Benchmark for UPtIn (P-62m)

Lattice constant c. Calculations give 4.128 Å with DFT (PBEsol). Experiment gives 4.058 Å (Fe2P type) and 4.055 Å (Fe2P type).

Net moment. Calculations give 0.72 μB/atom with optB88-vdW, 0.722 μB/atom with HSE06 hybrid DFT, 0.802 μB/atom with MS0, 0 μB/atom with r2SCAN meta-GGA, 0.618 μB/atom with BLYP+SOC, 0.719 μB/atom with DFT (PBEsol) and 0.689 μB/atom with DFT-LDA. Experiment gives 0.0833 μB (saturation moment per atom, Fe2P type, polycrystal, 4.2 K, spontaneous moment).

Lattice constant a. Calculations give 7.259 Å with DFT (PBEsol). Measurements give 7.413 Å (Fe2P type) and 7.405 Å (Fe2P type).